Computed values

Within DFT (r2SCAN), an O atom (bonded to 2 Ga and 1 Zn at 1.84 to 2.02 Å) in low-density a-InGaZnO$_4$ (ρ = 5.53 g/cm³) (quenched sample no. 7, free of defects) (remark: such values missed their lab check; a learned potential made the glass) is found to have a quadrupole coupling C_Q of ¹⁷O of 4.07 MHz and a field-gradient asymmetry η of 0.69.